Simulation summary

Q: What does RPBE-D3//r2SCAN+rVV10 give for pyridine adsorbed on hydroxylated wurtzite ZnO(10-10), with 3.0 terminal OH, 3.0 bridging OH and 3.0 H2O per nm² (adsorbed without dissociation, 0.75/nm²) (remark: not checked against measurements)?
A: The adsorption energy E_ads (negative = exothermic) is -0.60 eV.

Q: What does optB88-vdW//rev-vdW-DF2 give for CH3CHCHC* → CH2CHCHC* + H* on the Al-terminated θ-CuAl2(001) surface (remark: the same calculation in rev-vdW-DF2 missed its lab check)?
A: The activation energy (Ea) relative to the adsorbed reactant state is 1.18 eV.

Task: estimate the optB88-vdW//rev-vdW-DF2 result for scission of surface-bound Al(C2H5)3F into surface-bound Al(C2H5)2F and C2H5 on the Al/Ir termination of IrAl(110) (remark: the same calculation in rev-vdW-DF2 missed its lab check; a bond is so stretched that an adsorbate may be little more than its pieces).
Answer: activation energy (Ea) relative to the adsorbed reactant state 0.19 eV

Q: What does r2SCAN + dilute-defect thermodynamics give for Si vacancy in NbSi2 (space group P6222) (remark: not checked against measurements)?
A: The low-T effective defect formation energy, E_f^eff, for the on-stoichiometry crystal is 2.37 eV.

Q: What does r2SCAN+rVV10 give for the reaction SnH4(g) + H* → SnH3* + H2(g) (exchange with a surface group; the two bonds swap partners) at a surface Si atom that is rebonded to a step on Si(001)-(2×1)-H surface with SB steps (rebonded) (4.73 nm² slab cell)?
A: The R(Sn-Si) in the transition-state geometry, new bond is 3.61 Å, the TS distance between the two H atoms that become bonded is 0.80 Å, the TS bond length of the Sn–H bond that is cleaved is 2.38 Å, the TS bond length of the Si–H bond that is cleaved is 2.37 Å and the lower bound on the imaginary frequency of the transition state is 291 cm⁻¹.

Task: estimate the rev-vdW-DF2 result for atomic Br adsorbed on bare CoSi2(111), ending in a Si-Co-Si trilayer (coverage of 0.91 × 10¹⁴ cm⁻²) (remark: not checked against measurements).
Answer: adsorption energy E_ads (negative = exothermic) -2.90 eV and adsorption energy E_ads, with ½ E(Br2) as the adsorbate reference -1.66 eV

Task: estimate the transition-state theory on optB88-vdW//r2SCAN+rVV10 result for the reaction [O]* + MoCl5 → Cl* + [O]MoCl4 at a full inhibitor layer of CF3COOH (bound by CF3COOH → C2OF3* + O* + ½ H2; 3.9 per nm²) on bare Mo(110) (1.54 nm² cell, gas at 10 Pa) (remark: not checked against measurements; with estimated vibrations).
Answer: activation energy of the reaction from the adsorbed state, from the local Arrhenius slope at 400 °C 0.63 eV, decadic logarithm of the rate coefficient in s⁻¹ for reaction out of the adsorbed state at 400 °C 7.2, log10 of the reverse rate constant in s⁻¹ at 400 °C 12.0 and log10 of the reaction probability per surface collision at 400 °C -4.5

Q: What does r2SCAN+rVV10 give for monoclinic P21/c ZrO2 with 3.12% cation-site Ca doping and 1.56% of O sites vacant for charge compensation (epitaxially strained to the (001) plane of the polar phase at +3% biaxial strain, in its own lowest-energy orientation, single Zr31CaO63 SQS) (remark: not checked against measurements)?
A: The energy above the polar Pca2_1 film is -91.1 meV per formula unit.